PBEsol ΔSCF on r2SCAN+rVV10 geometries run on hydroxylated α-cristobalite SiO2(101) (single silanols, 4.9 OH/nm²), Fe atom (in FeHS; bonded to S, and to 2 O of the surface) of the adsorbed product of the step O-Fe(C5H5)* + H2S → O-Fe(SH)* + CpH (earlier: FeCp2 binds at O-H and loses Cp as CpH), coverage = 0.61/nm2 (remark: not checked against measurements; the product may have lower forms; less sure, as electrons probably drifted into a level that the hole pulls down; about the mean of a spin-split line; functionals disagree widely; less sure for a transition metal in a compound) finished: core-level Fe 2p3/2 binding-energy shift (relative to Fe bonded to 10 C in gaseous FeCp2) = 2.01 eV